First-principles data

Rb2Bi2O5 (P4/mmm) / r2SCAN / mean atomic volume 18 Å³ per atom
CaCu4P2 (R-3m) / r2SCAN / mean atomic volume 15 Å³ per atom